Formula	Symmetry	System	Functional	Result
La<sub>5</sub>Si<sub>2</sub>Te	Fmmm	neutral missing tellurium atom (VTe), 32-atom simulation cell, with respect to the elemental phases	PET-OMat-S (machine-learned potential)	energy of formation 3.83 eV
Cd<sub>3</sub>S<sub>2</sub>Te	Cm	-	DFT-PBEsol	calculated largest spacing between adjacent energy levels near the Fermi level 0.555 eV; calculated electronic gap between occupied and empty levels 0.555 eV
Ti2TeSe6	-	sheet	DFT-r2SCAN	electron affinity 5.22 eV
Pt<sub>2</sub>Si<sub>3</sub>	P6<sub>3</sub>/mmc	tungsten substituting for silicon (WSi) (4-fold site), 1 out of 18	DFT-r2SCAN	a-axis lattice constant 3.936 angstrom; cell parameter along the c axis 12.01 angstrom; ⟨d⟩ from the doped site to its 4 NNs 2.510 angstrom; atomic volume change ΔΩ/Ω<sub>0</sub> 1.326 %
Ga<sub>4</sub>PtRu<sub>3</sub>	R-3m	-	SevenNet-l3i5 (machine-learned potential)	formation energy per atom -0.39 eV atom⁻¹
Rb2LiCrBr6	P-3m1	(10-10) surface, 12.6 Å film	DFT (LDA)	maximum spin magnetic moment on a single atom 2.888 μB
InNb<sub>6</sub>S<sub>8</sub>	P3	selenium substituting for sulfur (SeS) (site 4 of 4), Se doping level: 12.5%	DFT-PBEsol	a-axis lattice constant 9.596 angstrom; cell parameter along the c axis 3.348 angstrom; ⟨d⟩ from the doped site to its 4 NNs 2.617 angstrom; atomic volume change ΔΩ/Ω<sub>0</sub> 1.180 %
TlLi<sub>2</sub>AsI<sub>6</sub>	R-3	(11-20)-oriented surface, slab thickness = 10.8 Å	MS0	VBM depth below vacuum 6.29 eV